First-principles data

crystal	symmetry	case	functional	remark	result
yttrium aluminum oxide (Y4Al2O)	I4/mmm	(100) slab, 4.5 Å film	DFT-LDA	-	workfunction 3.0 eV
Au5Ag	P4/mmm	neutral C interstitial, 24-atom cell	DFT (PBEsol)	-	DOS near EF (about ±0.4 eV) 0.317 states/eV per atom
barium gold selenide (Ba2AuSe)	Cmcm	(100) slab, 11.3 Å film	r²SCAN+D3(BJ)+SOC	doubtful	DOS near EF (about ±0.2 eV) 0.534 states/eV per atom
AuAg2In	I4/mmm	-	r²SCAN+SOC	doubtful: it includes the strain energy of another functional's geometry	heat of formation -0.1 eV atom⁻¹
Y4ScAg5	P4/mmm	(110) surface, 5.0 Å film	DFT (r2SCAN)	-	γ_surf 1.1 J m-2
MgZrRh intermetallic	Pnma	-	DFT (r2SCAN)	-	DOS near EF (about ±0.4 eV) 0.593 states/eV per atom
BaMg2AuZn intermetallic	I4mm	(100) slab, 6.7 Å film	MS1	doubtful: it includes the strain energy of another functional's geometry	γ_surf 0.7 J m-2
titanium germanide (Ti5Ge)	Cmmm	(010) slab, 12.7 Å film	DFT (r2SCAN)	-	nearest-neighbor distance averaged over all atoms 2.753 Å; slab thickness d between the centres of the outermost atoms 10.43 Å; separation of the closest pair of atoms 2.753 Å
Pb7Se6Te	C2/m	(001) surface, 9.6 Å film	hybrid DFT (HSE06)	-	calculated minimum vertical band gap 1.446 eV
TaPt intermetallic	P4/mmm	(110) slab, 17.8 Å film	EAM (force field)	-	γ_surf 2.0 J m-2
ZrPd5Ag2 intermetallic	I4/mmm	(100) slab, 6.0 Å film	EV93	-	DOS near EF (about ±0.2 eV) 0.509 states/eV per atom
zirconium indium nitride (Zr4InN2)	Cmcm	-	DFT (PBEsol)	doubtful: it relaxed to a cell whose proportions differ from the given one's by over 8%	DOS near EF (about ±0.4 eV) 0.390 states/eV per atom